Calculated properties

- sapphire (alumina), pair made of substitutional Ge on the Al site and substitutional C on the Al site, charge +1, spin 1/2, about C3 symmetry, nucleus: Al with 6 O at 1.84 to 1.97 Å, 2.84 Å from the atom with the most spin, mean of 3 alike: DD-PBE0 on HSE06 geometries quadrupole coupling constant CQ(²⁷Al) 5.67 MHz, spin density integrated over the atom's Voronoi cell 0.001 electrons
- wet-chemical oxidation of the Ge-Ge bond in a GeH2(GeH3)-GeH3 cluster representing germanium by aqueous HO2⁻, one-step oxidation, 1 extra explicit water, 1 M etchant: ωB97M-V/C-PCM//B3LYP-D4 (remark: this method missed its lab check; with so few waters the separated reactants lie too high, so the etchant seems too reactive) ΔGRC relative to isolated reactants (T = 25 °C) 37.0 kJ/mol, Gibbs energy of the transition state relative to the separated reactants (2 Ge-O bonds form, Ge-Ge breaks and O-O breaks, 25 °C) 93.8 kJ/mol, product-complex free energy at 25 °C, referenced to the free reactants -322.3 kJ/mol
- 2H-WSe2 (space group P63/mmc) doped with 2.0×10²¹ cm⁻³ fluorine occupying 6.25% of the selenium sites, bulk layered crystal, periodic neutral dopants, undoped r2SCAN+rVV10 lattice, site symmetry m, no SOC: r2SCAN on r2SCAN+rVV10 geometries (remark: not checked against measurements; another form is close in energy, and other methods may prefer it) shift on doping of the fourth-lowest level into which the conduction band edge splits (majority spin) 0.269 eV, spectral weight of the fourth-lowest level into which the conduction band edge splits (majority spin) 13 %
- the reaction SiH3CH3* → CH3* + SiH3* on Si-terminated NbSi2(10-12) precovered with 6.5 Br per nm², 1.53 nm² cell: optB88-vdW//rev-vdW-DF2 (remark: the same calculation in rev-vdW-DF2 missed its lab check on clean surfaces' barriers; the surface itself rearranges; the layer rearranges into a higher form than its reference, and a lower one may exist; the clean surface was searched harder than the layer; it binds differently on the clean surface) ΔΔE_TS (covered − clean, each vs. gas phase) 0.95 eV
- 4H-silicon carbide, pair made of F at an interstitial site and substitutional S on the C site, 4H polytype, charge 0, spin 1/2, on the hexagonal site of C, about Cs symmetry, nucleus: F with 3 Si at 1.88 to 1.95 Å, part of the defect, 4.38 Å from the atom with the most spin: r2SCAN on HSE06 geometries (remark: probably depends on the cell's size) spin density integrated over the atom's Voronoi cell 0.004 electrons
- the gas-phase oxidative addition IrCl3 + Si2H6 → Ir(SiH3)2Cl3: ωB97M-V//ωB97X-D3(BJ) (remark: this method missed its lab check on activation energies; strong spin-orbit coupling is left out) activation enthalpy at 298 K relative to the separated reactants on the triplet surface -117.9 kJ/mol
- pristine tetragonal W2N (001), isostructural with β-Mo2N, ordered monolayer of the phosphonic acid C8H19O3P (R-PO(OH)2 → RPO3H* + ½ H2, R = octyl), 2-molecule cell, 3.64 molecules/nm²: optB88-vdW on rev-vdW-DF2 geometries (remark: not checked against measurements; the uncoated surface has a lower, rebuilt form) average reaction energy per adsorbate (uncoated surface and gas as reference, negative = favourable) -4.39 eV
- bare NiSi(010), in the setting Pnma, whose b is the shortest axis, recoil ejection of Ni from the surface, surface-normal outward recoil, Ni with 3 Ni-Ni / 4 Ni-Si bonds to the surface, 0.03 Å below the topmost atom, lateral cell 1.13 nm², 0 K: r2SCAN+rVV10 on r2SCAN geometries (remark: not checked against measurements) ΔE for removal of neutral Ni to infinity (all atoms frozen) 6.17 eV
- gas-phase DEA pathway from WCl5(NiPr2) to the fragment anion NiPr2⁻ and its neutral counterpart WCl5: r2SCAN-D4//ωB97X-D3(BJ) (remark: not checked against measurements) 0 K thermochemical limit for the reaction 1.26 eV
- gas-phase dissociation InCl2(NMe3) → InCl(NMe3) + Cl: CCSD(T)//ωB97X-D3(BJ) (remark: not checked against measurements) bond dissociation energy at 0 K 2.36 eV
- monoclinic hafnium oxide (#14), pair made of substitutional Nb on the Hf site and substitutional Ca on the Hf site, charge -2, spin 1/2, about C1 symmetry, nucleus: O with 1 Hf at 1.98 Å, 1 Nb at 1.99 Å and 1 Ca at 2.33 Å, 1.99 Å from the atom with the most spin: DD-PBE0 on HSE06 geometries isotropic hyperfine interaction with the oxygen-17 nucleus 3.65 MHz, anisotropic ¹⁷O hyperfine coupling constant b (A∥ = a + 2b) -5.41 MHz, spin density integrated over the atom's Voronoi cell 0.045 electrons
- W2C (ditungsten carbide) (#162), Sb diffusion by exchange with a vacancy, occupying the W lattice site, associated with a missing W atom: r2SCAN (remark: not checked against measurements; activation energies built on it missed their lab check) barrier to migration parallel to the (001) plane 3.81 eV, upper bound on the migration barrier for three-dimensional diffusion 4.04 eV, E_saddle,max (solute hops) − E_min (solute–vacancy pair) 3.81 eV
- interstitial oxygen near the interface between amorphous HfO2 and the underlying amorphous Al2O3, d = 3.2 Å from interface 2 (a-HfO2 side), Al_1Hf_1O_1 neighbour shell at q = +2, Al_1Hf_2 at q = -2: r2SCAN (remark: one site in one model; its depth differs with its charge; the same calculation in HSE06 missed its lab check) (0/-2) charge transition level above the a-HfO2 VBM 1.00 eV
- amorphous indium-zinc oxide (2:1 In:Zn), Zn atom (bonded to 3 O; to 4 O without the defect; 2.14 Å from the defect) at an O vacancy (charge +2; the missing O was bonded to 3 In and 1 Zn; nearest metals Zn at 2.1 Å, In at 2.4 Å, In at 2.5 Å, In at 3.0 Å and Zn at 3.7 Å): LAK on r2SCAN geometries (remark: such values missed their lab check; a learned potential made the glass; includes a lasting rearrangement of the glass) electric quadrupole interaction constant C_Q(⁶⁷Zn) 49.2 MHz
- one substitutional sulfur atom on the molybdenum sublattice 2.4 Å below the hexagonal MoSi2(10-11) surface terminated by silicon, off-site relaxation of S: r2SCAN+rVV10 on rescaled rev-vdW-DF2 geometries (remark: the same calculation in rev-vdW-DF2 missed its lab check on pure metals; metastable, as a structure with a displaced host atom lies over 1 eV lower) substitution energy of S for Mo (S referenced to gas-phase H2S minus H2, Mo to solid Mo) 3.97 eV, segregation energy relative to the equivalent site 4.6 Å below the surface (negative if this site is favored) -0.38 eV
- Ni3Si (Pm-3m), dissolved Ta, rich limits set by the pure elements or spontaneous vacancies, ignoring other compounds: optB86b-vdW on r2SCAN geometries (remark: the same calculation in r2SCAN missed its lab check; this route is in doubt) Q (V_Ni mechanism, equilibrium, Ni-rich, from the most stable site) 4.43 eV, Q (V_Ni mechanism, equilibrium, Si-rich, from the most stable site) 1.61 eV
- α-cristobalite SiO2 (101) with silanol number αOH = 4.9 nm⁻² (single silanols), C atom (in C12H15HfS; bonded to 3 H and C; one of 2 alike) of the adsorbed product of the step O-Hf(MeCp)2(OMe)* + H2S → O-Hf(MeCp)2(SH)* + MeOH (earlier: Hf(MeCp)2Me(OMe) binds at O-H and loses Me as CH4), adsorption density 0.61 nm⁻²: HSE06 ΔSCF on r2SCAN+rVV10 geometries (remark: not checked against measurements; the product may have lower forms) core-level C 1s binding-energy shift (relative to C bonded to 3 H and C in gaseous Hf(MeCp)2Me(OMe)) -0.16 eV
- an S vacancy with added O near the interface of amorphous HfO2 on monolayer MoS2, 1.5 Å into the monolayer MoS2 from interface 1: HISS (remark: one site in one model; not checked against measurements) ΔE of passivation with an O2 molecular reference at EF = E_midgap(1L MoS2), negative = exothermic -4.10 eV, passivation reaction energy (negative if exothermic) from H2O, releasing H2 (Fermi level at mid-gap of monolayer MoS2) -1.34 eV
- CH3CH(CH3)OH* decomposition to CH3CH(CH2)OH* and H* on the (111) face of iridium carrying 3.1 acetylacetonate groups per square nanometer, 1.61 nm² cell, acac: acetylacetonate: RPBE//rev-vdW-DF2 (remark: the layer has a lower arrangement that the search missed; the layer rearranges into a higher form than its reference, and a lower one may exist; the search may have missed a lower arrangement of the layer; the reactant is unbound in this method, so this means little) transition-state energy relative to the adsorbed reactant 1.46 eV
- monoclinic zirconia (#14), substitutional Cr on the Zr site, charge -1, spin 3/2, about C1 symmetry, nucleus: Zr with 7 O at 2.05 to 2.27 Å, 3.12 Å from the atom with the most spin: DD-PBE0 on HSE06 geometries (remark: not checked against measurements) e²qQ/h (⁹¹Zr) -23.2 MHz
- SiO2/Si(111), Si atom (bonded to 4 Si at 2.36 to 2.53 Å; 4.2 Å from the defect's centre; 7.1 Å into the Si from the interface) at interstitial H (charge -1; 8.5 Å into the Si from the interface) in a stack: PBEsol ΔSCF on HSE06 geometries (remark: atoms' shifts narrowly missed their lab check; one small model of the interface; the frozen core made Si's shifts 12% too large in test molecules) Si 2p core-level shift relative to the mean binding energy inside defect-free Si -0.66 eV, initial-state contribution to the Si 2p core-level shift relative to the mean line position inside the defect-free Si -0.57 eV, final-state component of the Si 2p CLS (vs. defect-free Si interior average) -0.09 eV
- the aqueous cleavage of the Si-O bond of Si(OH)3-OH by acid hydrolysis with H3O⁺, 1 further explicit water, etchant at 1 mol/L, associative path: DLPNO-CCSD(T)/CBS//B3LYP-D4 plus ωB97M-V/SMD solvation (remark: this method missed its lab check; in ωB97M-V/SMD it lies below a neighboring minimum, so is no barrier from that side; with so few waters the separated reactants lie too high, so the etchant seems too reactive) ΔG‡(TS1) vs. separated reactants (Si–O formation + H transfer, 25 °C) 57.2 kJ/mol, G_rel of transition state 2 (H transfer and Si–O bond rupture, 25 °C, zero at the isolated reactants) 58.6 kJ/mol
- anatase titanium dioxide (#141), substitutional Bi on the Ti site, spin state with total moment 0 μB for defect charge +1 and 1 μB for defect charge 0: HSE06 (remark: one charge is never the lowest (negative U); the host also self-traps holes; such values missed their lab check) emission bandwidth at 0 K for hole capture by a center of charge 0 0.60 eV
- S in place of one N atom in the top plane of the TiN(100) surface, S relaxes off the site: r2SCAN+rVV10 on rescaled rev-vdW-DF2 geometries (remark: the same calculation in rev-vdW-DF2 missed its lab check on pure metals) substitution energy (S taken from gaseous H2S minus H2, N returned to gaseous NH3 minus 3/2 H2) -1.15 eV, segregation energy relative to the equivalent site 4.3 Å below the surface (negative if this site is favored) -3.89 eV
- Ru2Al3 (#139), Fe diffusion by exchange with a vacancy, occupying the Ru lattice site, associated with a missing Ru atom: PBEsol on r2SCAN geometries (remark: not checked against measurements; an upper bound; activation energies built on it missed their lab check) barrier to migration parallel to the (001) plane 3.14 eV, upper bound on the migration barrier for three-dimensional diffusion 5.94 eV, E_saddle,max (solute hops) − E_min (solute–vacancy pair) 2.57 eV
- SiH4* → SiH3* + H* step on Si-terminated CoSi2(111) at an acetylacetonate (acac) precoverage of 3.4 nm⁻², 1.49 nm² cell, acac: acetylacetonate: harmonic transition-state theory on optB88-vdW//rev-vdW-DF2 (remark: the same calculation in rev-vdW-DF2 missed its lab check on clean surfaces' barriers; the surface itself rearranges; the layer rearranges into a lower form than its reference; the layer has a lower arrangement that the search missed; counts from the reactant's rearranged layer; the top may be too high, as its layer is in a higher form than the reactant's) log10 k_fwd (s⁻¹) at 200 °C -2.7, log10 k_fwd (s⁻¹) at 300 °C -0.5, log10 k_fwd (s⁻¹) at 400 °C 1.1
- zinc-blende Si0.5Ge0.5 (#216), substitutional Mn on the Si site, an ordered alloy, charge 0, spin 3/2, about C3v symmetry, nucleus: Si with 4 Ge at 2.40 Å, 7.84 Å from the atom with the most spin, mean of 6 alike: HSE06 (remark: may be spin-contaminated; sensitive to the k-mesh) spin density integrated over the atom's Voronoi cell -0.013 electrons, atomic p spin population ρp (PAW sphere) -0.006 electrons
- unsupported 6-cation-layer ZrO2 (101) slab cleaved from the tetragonal P42/nmc phase, indexed on a 3.6 × 3.6 × 5.2 Å cell, with 2 H2O taken up on each face, doped with 1 Si for Zr per 45 Å² cell, dopants in the second cation layer: r2SCAN on r2SCAN+rVV10 geometries (remark: not checked against measurements; sensitive to the arrangement of H) vacuum-level offset of the doped film minus that of the undoped film (dopant-side face relative to the opposite face) 0.30 eV
- MoP (molybdenum phosphide) (#187), Pt diffusion by exchange with a vacancy, occupying the Mo lattice site, associated with a missing Mo atom: RPBE on r2SCAN geometries (remark: the same calculation in r2SCAN missed its lab check; a structure wasn't relaxed in its final electronic state; a saddle isn't fully relaxed; an upper bound) activation energy of diffusion at a fixed vacancy concentration 3.35 eV
- a-In–Ga–Zn–O with cation ratio In:Ga:Zn = 4:1:1, O atom (bonded to 2 In and 1 Ga; 3.38 Å from the defect) at an O vacancy (charge +2; the missing O was bonded to 2 In and 1 Zn; nearest metals Zn at 1.9 Å, In at 1.9 Å, In at 2.3 Å, In at 3.1 Å and In at 3.2 Å): HSE06 on r2SCAN geometries (remark: such values missed their lab check; a learned potential made the glass) electric quadrupole coupling constant C_Q of the O-17 nucleus 5.57 MHz
- hydroxyl-terminated MgO(111) slab with 13.1 bridging OH per nm², modified by substituting F for 1.1 OH per nm², 0.92 nm² surface cell: r2SCAN+rVV10 highest occupied energy level in the top half of the slab with respect to vacuum -4.11 eV, vacuum-referenced CBM projected on the upper half of the slab -0.55 eV
- a-In–Ga–Zn–O with cation ratio In:Ga:Zn = 3:2:1, Ga atom (bonded to 4 O; 2.73 Å from the defect) at interstitial H (charge +1; as a hydroxyl; nearest metals Ga at 2.4 Å, In at 2.6 Å, Ga at 2.7 Å, Ga at 2.7 Å and In at 3.2 Å): r2SCAN (remark: not checked against measurements; a learned potential made the glass; without the cell's charged background, about 0.2 eV higher per unit of positive charge; with the core hole its sign may differ) initial-state contribution to the Ga 1s binding energy shift from the average over Ga atoms in the defect-free film 0.28 eV, initial-state ΔBE(Ga 1s) vs. the same atom without the defect 0.16 eV